First-principles data

crystal, case, theory, remark, result
"thermal ALD of TiSi2 on Si-terminated C54-TiSi2(111) from Ti(N(CH3)2)3Cp, then SiH3CH3", "doses: 10 Pa for 2 s then 100 Pa for 10 s, with 5 s purges", a mean-field microkinetic model on RPBE//rev-vdW-DF2 (worse than guessing on published processes), "this model missed its lab check; the model has no sink for the precursor's carbon, so any that stays limits growth; saturation is unsure, as dense layers rebuild the surface; no growth of TiSi2, with solid C favoured; that may be false, as this functional puts deposition too far uphill", net growth per cycle of silicon at a deposition temperature of 200 °C 0.00 atoms/nm²; net growth per cycle of titanium at a deposition temperature of 200 °C 0.00 atoms/nm²; net growth per cycle of silicon at a deposition temperature of 300 °C 0.00 atoms/nm²; net growth per cycle of titanium at a deposition temperature of 300 °C 0.00 atoms/nm²; net growth per cycle of silicon at a deposition temperature of 400 °C 0.00 atoms/nm²; net growth per cycle of titanium at a deposition temperature of 400 °C 0.00 atoms/nm²
amorphous InGaZnO_x (In/Ga/Zn molar ratio 1/1/2), "18 In atoms, pristine, quenched model 4", LAK on r2SCAN geometries, "such values missed their lab check, which had only other elements; a learned potential made the glass", overall mean magnitude of the ¹¹⁵In NMR quadrupolar coupling C_Q 199 MHz; average magnitude of C_Q(¹¹⁵In) for the 7 In atoms bonded to 5 O 238 MHz; average magnitude of C_Q(¹¹⁵In) for the 9 In atoms bonded to 6 O 172 MHz